First-principles data

crystal, symmetry, system, functional, electronic density of states near the Fermi level (within about 0.4 eV) [states/eV per atom]
Hf₃Te₂, I4/mmm, "S_Te, 25% S doping", rVV10, 0.545
Mg4AuZn3, R-3m, "Pt substituting for Au, 1 in 4", r2SCAN+SOC, 0.289
Sc₃RuCoAl₄, P-6, -, r2SCAN+rVV10, 0.535
L12 TaIr3, Pm-3m, "W substituting for Ta, 1 in 8", hybrid DFT (HSE06), 0.225
Sc2Rh4ZnSn, R-3m, "Al substituting for Zn, 1 in 4", DFT (PBEsol), 0.417
TiTa2NbC3, R3m, -, DFT (PBEsol), 0.469
Nb2IrPdSi2, Pmc21, -, r2SCAN+D3(BJ)-ATM, 0.461
HfNbNiSi2, C2/m, "Mn substituting for Ni, 1 in 6", DFT (r2SCAN), 0.486